DFT results

* indium gallium oxide (amorphous, 2 In per 1 Ga), Ga atom (bonded to 5 O; 3.77 Å from the defect) at an O vacancy (charge +2; the missing O was bonded to 4 In; nearest metals In at 2.3 Å, In at 2.3 Å, In at 2.5 Å, In at 2.7 Å and Ga at 3.8 Å): HSE06 on r2SCAN geometries (remark: such values missed their lab check; a learned potential made the glass) ⁷¹Ga C_Q 17.0 MHz
* gallium zinc oxide (amorphous, 5 Ga per 1 Zn), Ga atom (bonded to 4 O at 1.75 to 1.91 Å), quenched sample no. 4, free of defects: LAK on r2SCAN geometries (remark: such values missed their lab check; a learned potential made the glass) ⁷¹Ga C_Q -25.8 MHz
* non-crystalline Ga₂O₃, Ga atom (bonded to 6 O; to 4 O without the defect; 3.91 Å from the defect) at an O vacancy (charge +2; the missing O was bonded to 3 Ga; nearest metals Ga at 1.6 Å, Ga at 2.5 Å, Ga at 2.7 Å, Ga at 3.2 Å and Ga at 3.3 Å): LAK on r2SCAN geometries (remark: such values missed their lab check; a learned potential made the glass) ⁷¹Ga C_Q 14.6 MHz
* gallium zinc oxide (amorphous, 2 Ga per 1 Zn), Ga atom (bonded to 4 O; 3.75 Å from the defect) at an O vacancy with one H 2.2 Å away (charge -1; as H on metal; the missing O was bonded to 2 Ga and 1 Zn; the metals nearest to the vacant site are Ga at 1.2 Å, Zn at 1.9 Å, Ga at 2.4 Å, Ga at 2.7 Å and Zn at 3.1 Å): HSE06 on r2SCAN geometries (remark: such values missed their lab check; a learned potential made the glass; metals trap two of the electrons) ⁷¹Ga C_Q 10.9 MHz
* indium gallium oxide (amorphous, 1 In per 2 Ga), Ga atom (bonded to 5 O at 1.88 to 2.04 Å), quenched sample no. 8, free of defects: LAK on r2SCAN geometries (remark: such values missed their lab check; a learned potential made the glass) ⁷¹Ga C_Q -26.5 MHz
* amorphous phase of In-Ga-Zn-O with 1:4:1 cation stoichiometry, Ga atom (bonded to 4 O; 3.93 Å from the defect) at an O vacancy holding two H (charge 0; as two H on metals; the missing O was bonded to 3 Ga and 1 Zn; nearest metals Ga at 1.7 Å, Ga at 2.0 Å, Ga at 2.4 Å, Zn at 2.7 Å and Ga at 3.5 Å): r2SCAN (remark: such values missed their lab check; a learned potential made the glass) ⁷¹Ga C_Q -13.9 MHz, ηQ 0.55
* indium gallium oxide (amorphous, 1 In per 5 Ga), Ga atom (bonded to 4 O; 3.55 Å from the defect) at an O vacancy (charge +2; the missing O was bonded to 3 Ga; nearest metals Ga at 2.2 Å, Ga at 2.6 Å, Ga at 2.9 Å, Ga at 3.1 Å and Ga at 3.1 Å): HSE06 on r2SCAN geometries (remark: such values missed their lab check; a learned potential made the glass) ⁷¹Ga C_Q -23.2 MHz
* gallium zinc oxide (amorphous, 1 Ga per 2 Zn), Ga atom (bonded to 4 O; 3.24 Å from the defect) at interstitial H (charge -1; as H on metal; nearest metals Ga at 1.6 Å, Zn at 2.9 Å, Zn at 3.1 Å, Ga at 3.2 Å and Zn at 3.4 Å): r2SCAN (remark: such values missed their lab check; a learned potential made the glass; usually not the lowest form at this charge) ⁷¹Ga C_Q -17.8 MHz, ηQ 0.88
* amorphous Ga-Zn oxide (Ga:Zn = 1:1), Ga atom (bonded to 4 O at 1.84 to 1.89 Å) (the higher in coupling of 2 such), defect-free, quenched sample 4: LAK on r2SCAN geometries (remark: such values missed their lab check; a learned potential made the glass; the sign means little, as η is near 1) ⁷¹Ga C_Q 16.3 MHz
* amorphous phase of In-Ga-Zn-O with 3:2:1 cation stoichiometry, Ga atom (bonded to 5 O; 4.00 Å from the defect) at an O vacancy holding one H (charge -1; as H on metal; the missing O was bonded to 1 In and 2 Ga; nearest metals Ga at 1.8 Å, In at 2.4 Å, Ga at 2.8 Å, In at 3.4 Å and Ga at 3.5 Å): HSE06 on r2SCAN geometries (remark: such values missed their lab check; a learned potential made the glass; it may ionize in a larger cell; metals trap two of the electrons, and in HSE06 such forms are almost never as stable as charge +1) ⁷¹Ga C_Q 13.6 MHz
* amorphous phase of In-Ga-Zn-O with 1:3:2 cation stoichiometry, Ga atom (bonded to 4 O; 1.89 Å from the defect) at an O vacancy (charge +2; the missing O was bonded to 1 In, 1 Ga and 2 Zn; nearest metals Ga at 1.9 Å, Zn at 2.3 Å, Zn at 2.3 Å, In at 2.8 Å and Zn at 3.4 Å): HSE06 on r2SCAN geometries (remark: such values missed their lab check; a learned potential made the glass) ⁷¹Ga C_Q 32.3 MHz